Calculated properties

We ran r2SCAN meta-GGA on Nb on Hf's site next to Si on Hf's site in monoclinic HfO2 (P21/c) (net spin 0 μB at charge +1 and 1 μB at charge 0) and found that its mass-weighted displacement ΔQ between the charge states (+1/0) is 1.37 amu^½ Å and its largest displacement of an atom between the charge states (+1/0) is 0.11 Å.